Simulation summary

Crystal	Case	Theory	Remark	Result
clean TiO₂ anatase (101)	ordered monolayer of the amine C18H39N (R-NH2 → RNH2*, R = octadecyl)	rev-vdW-DF2	this kind of calculation missed its lab check	coverage Γ of lowest E per molecule (tested at 2.58, 3.45 and 5.17) 2.58 molecules/nm²
bare m-HfO₂(001) surface	ordered monolayer of the thiol C6H6S (R-SH → RS* + H*, R = phenyl, H* on a surface anion)	BEEF-vdW on rev-vdW-DF2 geometries	this kind of calculation missed its lab check; at one density or more, includes a rearrangement of the surface	packing density with the lower energy per molecule (2.53 vs. 3.79) 2.53 molecules/nm²
bare W(110)	ordered monolayer of the phosphonic acid C11H25O4P (R-PO(OH)2 → RPO3H* + ½ H2, R = 11-hydroxyundecyl)	r2SCAN+rVV10 on rev-vdW-DF2 geometries	this kind of calculation missed its lab check	coverage Γ of lowest E per molecule (tested at 3.54, 4.04 and 4.72) 4.72 molecules/nm²
bare m-WO₃(001) surface	ordered monolayer of the amine C10H6F17N (R-NH2 → RNH2*, R = 1H,1H,2H,2H-perfluorodecyl)	BEEF-vdW on rev-vdW-DF2 geometries	this kind of calculation missed its lab check	packing density with the lower energy per molecule (1.84 vs. 3.69) 3.69 molecules/nm²
bare TiN(100)	ordered monolayer of the thiol C12H10S (R-SH → RS* + ½ H2, R = biphenyl-4-yl)	BEEF-vdW on rev-vdW-DF2 geometries	this kind of calculation missed its lab check	coverage Γ of lowest E per molecule (tested at 3.2, 3.74 and 4.48) 3.20 molecules/nm²
bare Cu(111) surface	ordered monolayer of the phosphonic acid C12H27O3P (R-PO(OH)2 → RPO3H* + ½ H2, R = dodecyl)	r2SCAN+rVV10 on rev-vdW-DF2 geometries	this kind of calculation missed its lab check	coverage Γ of lowest E per molecule (tested at 3.64, 4.55 and 5.21) 3.64 molecules/nm²
SiO₂(0001) (α-quartz, 9.7 geminal SiOH/nm²)	ordered monolayer of the aminosilane C12H29NSi (O-H* + R-SiMe2(NMe2) → O-SiMe2R* + HNMe2, R = octyl)	BEEF-vdW on rev-vdW-DF2 geometries	this kind of calculation missed its lab check	coverage Γ of lowest E per molecule (tested at 1.95, 2.44 and 3.25) 1.95 molecules/nm²
Si(111), with one H on each top Si atom	ordered monolayer of the alkyne C14H26 (Si-H* + R-C≡CH → Si-CH=CHR*, R = dodecyl)	BEEF-vdW on rev-vdW-DF2 geometries	this kind of calculation missed its lab check	coverage Γ of lowest E per molecule (tested at 3.13, 3.91 and 5.21) 3.91 molecules/nm²